First-principles data

| Compound | Space group | System | Method | Remark | Result |
|---|---|---|---|---|---|
| NbPtSi | Pnma | Co substituting for Pt, 1 in 8 | DFT (PBEsol) | - | ΔE_sub 0.18 eV |
| zincite (OZn) | - | Se_O, 1 in 24 | SCAN+rVV10 | doubtful: it includes the strain energy of another functional's geometry | ΔE_sub 3.01 eV |
| gamma-H4NBr | P4/nmm | - | HSE06+D3 | - | calculated VBM–CBM gap 5.67 eV |
| RbKSc2As2O | I4mm | - | SevenNet-l3i5 (machine-learned potential) | - | ΔE_f -1.49 eV per atom |